Simulation summary

| formula | functional | remark | result |
|---|---|---|---|
| trigonal SiTe₂(101̄0) on top of monoclinic LaVO₄(001) | r2SCAN+rVV10 | - | shortest distance across the interface 3.15 Å; interface dipole potential step ΔV -1.62 eV |
| Ti(101̄0)/monolayer MoS₂ junction | r2SCAN+rVV10 with HSE06 band edges | the sheet didn't stay whole; this method failed a lab check: a barrier's change between two contacts, against spectra | electron Schottky barrier 1.156 eV; hole Schottky barrier 0.921 eV |
| TiAl(101) bonded to CuAl2-type Ta₂B(101) | r2SCAN+rVV10 | - | work of separation 3.95 J/m^2; adhesion energy W_ad (capped at twice the metal's surface energy) 3.95 J/m^2; contact angle (CA) 22 degrees; equilibrium interface separation d_eq 1.85 Å |
| hexagonal WSe₂(0001)/rhombohedral YOF(0001) stack | r2SCAN+rVV10 with HSE06 band edges | - | ΔE_v (WSe₂ relative to YOF) 2.52 eV; ΔE_c (WSe₂ relative to YOF) -2.72 eV |